Tm₂O₂Se (thulium oxyselenide) in P3̄m1, lattice fixed to that of Tm₂O₂S by LDA (VWN) -> density of states within about 0.2 eV of the Fermi energy 4.081 states/eV per atom, spin polarisation near the Fermi level -96.52 %, highest spin moment of any atom 1.723 Bohr magnetons
Cs₃H₂F in I4/mmm by LDA (remark: doubtful: it includes the strain energy of another functional's geometry) -> energy relative to the Cmcm phase 2.28 meV/atom
B2 cobalt monosilicide, ε_[001] = -0.8%, uniaxial by SevenNet-l3i5 (machine-learned potential) -> mean atomic volume 10.8 Å^3/atom
AuAg in R3̄m by HSEsol (remark: doubtful: it includes the strain energy of another functional's geometry) -> energy relative to the P21/m phase 7.45 meV/atom
ZnFe₃S₄ in P4̄3m by OFR2 (remark: not the ground state; doubtful) -> density of states within about 0.2 eV of the Fermi energy 1.031 states/eV per atom
NaBaTiBiO₆ in F4̄3m, under biaxial strain of -0.5% in the (001) plane by PBEsol -> mean atomic volume 13.1 Å^3/atom
Zr3TiO8 in I-42m, +1.6% biaxial strain in the (001) plane, other dimensions held by rigid-ion Morse (force field) -> strain energy Es 11.18 meV/atom, average of the two in-plane principal stresses (tension taken as positive) 9.625 GPa
Zn₄SiGe₃O₁₂ in Cm, under biaxial strain of +1% in the (010) plane by HSE06 -> longest Zn–X distance (X = first-shell neighbor) 1.981 Å, lattice strain perpendicular to the (010) planes -0.164 %
Rb₂CoF₄ in I4/mmm, ε_[110] = -1%, uniaxial by PBEsol -> total magnetic moment per atom 0.43 μB/atom
YMn₂B₆ in Immm by BLYP -> density of states within about 0.2 eV of the Fermi energy 0.449 states/eV per atom, spin polarisation near the Fermi level -6.78 %, highest spin moment of any atom 0.828 Bohr magnetons
Nb₂AgO₆ in P1̄ by PET-OMat-S (machine-learned potential) -> lowest zone-centre optic mode frequency (negative when imaginary) 91.81 cm^-1
Zr8CuNiGa2 in P422 by MACE-MPA-0 (machine-learned potential) -> formation energy per atom -0.33 eV per atom
Cr₃WTi₂C₆ in C2/m, ε_[010] = -1.5%, uniaxial by r²SCAN -> longest Cr–X distance (X = first-shell neighbor) 2.118 Å, mean transverse strain ε_trans 0.360 %
Co₃Pd₂ in P4/mmm by PBEsol+DMFT -> maximum PM-phase persistent d-shell moment 1.829 Bohr magnetons, largest unscreened (instantaneous) d-shell local moment 1.951 Bohr magnetons
NaLuRhSb in P4₂22 by HSE06 -> computed band-gap energy 0.00 eV
C16H2Br2F10N4 in P-1, at 4 GPa by HSE06+D3 (remark: doubtful) -> CBM effective mass 3.86 m0